| Crystal | Case | Theory | Remark | Thermochemical threshold E_th(0 K) [eV] |
|---|---|---|---|---|
| gas-phase dissociative electron attachment e⁻ + SiMe(OMe) → SiMe + OCH3⁻ | - | ωB97M-V//ωB97X-D3(BJ) | not checked against measurements | 3.28 |
| the gas-phase dissociative ionization e⁻ + GaH(OH2) → GaH + H2O⁺ + 2 e⁻ | - | CCSD(T)//ωB97X-D3(BJ) | not checked against measurements | 12.77 |
| gas-phase dissociative ionization e⁻ + SnF4(thf) → SnF4 + THF⁺ + 2 e⁻ | thf: tetrahydrofuran | ωB97M-V//ωB97X-D3(BJ) | not checked against measurements | 10.30 |
| dissociation of gas-phase CuCl(CO) on electron capture into neutral Cl and a loose fragment complex of overall formula Cu(CO)⁻ | - | r2SCAN-D4//ωB97X-D3(BJ) | not checked against measurements; a ground state's spin is unsure | 4.65 |
| gas-phase dissociative electron attachment e⁻ + SiH(NEt2)2 → SiH(NEt2) + NEt2⁻ | - | ωB97M-V//ωB97X-D3(BJ) | not checked against measurements | 1.38 |
| the gas-phase dissociative ionization e⁻ + Nb(NtBu)H2 → Nb(NtBu)H + H⁺ + 2 e⁻ | - | ωB97M-V//ωB97X-D3(BJ) | not checked against measurements | 16.46 |
| gas-phase DEA reaction PF2Cl + e⁻ → PF2⁻ + Cl | - | PBE0-D3(BJ)//ωB97X-D3(BJ) | not checked against measurements | 3.02 |
| gas-phase ion-pair formation e⁻ + SiF2(NEt2) → SiF2⁻ + NEt2⁺ (rearranged) + e⁻ | - | B2GP-PLYP-D3(BJ)//ωB97X-D3(BJ) | not checked against measurements | 6.87 |
| reaction GeCl2(OH)2(g) + e⁻ → GeCl(OH)2(g) + Cl⁻(g) | - | r2SCAN-D4//ωB97X-D3(BJ) | not checked against measurements | 0.31 |
| gas-phase ionizing electron–TiCl3(OCH2CF3) collision yielding TiCl3 + OCH2CF3⁺ + 2e (fragment ion rearranged) | - | ωB97M-V//ωB97X-D3(BJ) | not checked against measurements | 11.57 |
| process e⁻ + SiH3(NC4H8) → SiH3 + NC4H8⁻ (dissociative attachment, gas phase) | ligand: pyrrolidino | CCSD(T)//ωB97X-D3(BJ) | not checked against measurements | 3.18 |
| gas-phase dissociative electron attachment e⁻ + MoO2Cl(OEt) → MoO2Cl⁻ + OEt | - | CCSD(T)//ωB97X-D3(BJ) | not checked against measurements; some of this molecule's thresholds have a large triples correction; a ground state's spin is unsure; a structure keeps a stray imaginary mode | 1.88 |
| reaction TaCl3(g) + e⁻ → TaCl2⁺(g) + Cl⁻(g) + e⁻ | - | r2SCAN-D4//ωB97X-D3(BJ) | not checked against measurements; a ground state's spin is unsure | 9.04 |
| gas-phase ion-pair formation e⁻ + CH2NMe2 → NMe2⁺ + CH2⁻ + e⁻ | parent molecule: dimethylaminomethyl radical | PBE0-D3(BJ)//ωB97X-D3(BJ) | not checked against measurements; a ground state's spin is unsure; the ion is taken intact, though it has a lower isomer | 12.21 |
| reaction NbF5(g) + e⁻ → NbF4(g) + F⁻(g) | - | ωB97M-V//ωB97X-D3(BJ) | not checked against measurements | 1.90 |
| dissociative electron ionisation of an isolated BaS molecule (products: Ba, S⁺, 2 e⁻) | - | B2GP-PLYP-D3(BJ)//ωB97X-D3(BJ) | not checked against measurements | 14.68 |